* substitutionally doped 2H-MoSe₂ (P63/mmc, Br on Se, site fraction 6.25%, N_Br = 2.0×10²¹ cm⁻³), layered crystal in bulk form, neutral dopant superlattice, r2SCAN+rVV10 cell parameters of the undoped host, SOC excluded: r²SCAN on r²SCAN+rVV10 geometries (remark: the same calculation in HSE06 missed its lab check) calculated change in the band gap (undoped host with as many electrons in jellium) -0.010 eV
* β-phase Ga₂O₃ (C2/m) doped on Ga sites to Hf/(Hf + Ga) = 1.67 at.% (6.3×10²⁰ Hf atoms/cm³), uncharged dopants in a regular array, each next to 6 oxygen atoms, r2SCAN lattice as before doping, SOC ignored: TASK on r²SCAN geometries (remark: the same calculation in HSE06 missed its lab check) calculated change in the band gap (undoped host with as many electrons in jellium) -0.024 eV, rise of the absorption edge (undoped host with as many electrons in jellium) 0.761 eV, optical effective mass (undoped host with as many electrons in jellium) 0.405 m_e, unscreened plasma energy (undoped host with as many electrons in jellium) 1.47 eV
* InAs (F-43m) with Ge on 3.7% of the In sites (6.6×10²⁰ cm⁻³), periodic array of neutral dopants, at the undoped r2SCAN+rVV10 lattice, no spin-orbit coupling: HSE06 on r²SCAN geometries (remark: this method missed its lab check) calculated change in the band gap (undoped host with as many electrons in jellium) -0.038 eV
* GaN (space group P6_3mc) doped with 9.2×10²⁰ cm⁻³ of Mg replacing 2.08% of the Ga atoms, neutral dopants in a periodic supercell, undoped r2SCAN lattice parameters, without SOC: TASK on r²SCAN geometries (remark: the same calculation in HSE06 missed its lab check) calculated change in the band gap (undoped host with as many holes in jellium) 0.028 eV, rise of the absorption edge (undoped host with as many holes in jellium) 0.263 eV, optical effective mass (undoped host with as many holes in jellium) 1.41 m_e, unscreened plasma energy (undoped host with as many holes in jellium) 0.945 eV
* 3C-SiC (F-43m) with N on 1.56% of the C sites (7.6×10²⁰ cm⁻³), periodic array of neutral dopants, at the undoped r2SCAN lattice, no spin-orbit coupling: r²SCAN (remark: the same calculation in HSE06 missed its lab check) calculated change in the band gap (undoped host with as many electrons in jellium) -0.006 eV, optical effective mass (undoped host with as many electrons in jellium) 0.343 m_e, unscreened plasma energy (undoped host with as many electrons in jellium) 1.74 eV
* S-doped InAs (F-43m, 5.6×10²⁰ cm⁻³, 3.12% of As sites substituted), neutral dopants in a periodic supercell, lattice constants fixed at the undoped r2SCAN+rVV10 values, without SOC: TASK on r²SCAN geometries (remark: the same calculation in HSE06 missed its lab check) calculated change in the band gap (undoped host with as many electrons in jellium) -0.019 eV
* Cd-doped InAs (F-43m, 6.6×10²⁰ cm⁻³, 3.7% of In sites substituted), neutral dopants in a periodic supercell, lattice constants fixed at the undoped r2SCAN+rVV10 values, without SOC: HSE06 on r²SCAN geometries (remark: this method missed its lab check) calculated change in the band gap (undoped host with as many holes in jellium) -0.012 eV, rise of the absorption edge (undoped host with as many holes in jellium) 0.408 eV, optical effective mass (undoped host with as many holes in jellium) 0.455 m_e, unscreened plasma energy (undoped host with as many holes in jellium) 1.41 eV
* S-doped GaN (P63mc, 2.78% of N sites substituted, 1.2×10²¹ cm⁻³), neutral dopants in a periodic supercell, undoped r2SCAN lattice parameters, without SOC: r²SCAN (remark: the same calculation in HSE06 missed its lab check) calculated change in the band gap (undoped host with as many electrons in jellium) -0.023 eV, rise of the absorption edge (undoped host with as many electrons in jellium) 1.509 eV, optical effective mass (undoped host with as many electrons in jellium) 0.462 m_e, unscreened plasma energy (undoped host with as many electrons in jellium) 1.91 eV